[hybrid DFT (HSE06)] high-temperature hexagonal BaAl2O4, +1.5% uniaxial strain along [1-100], other dimensions held: lowest zone-center optical phonon frequency (negative if imaginary) = 28.38 cm⁻¹
[DFT (PBEsol)] RbN3 in R-3m, #166: lowest zone-center optical phonon frequency (negative if imaginary) = 116.0 cm⁻¹, relative permittivity ε_r (electronic contribution, averaged over directions) = 2.238, long-wavelength refractive index n_∞ averaged over polarisation directions = 1.496, birefringence Δn (n_e − n_o) = 0.368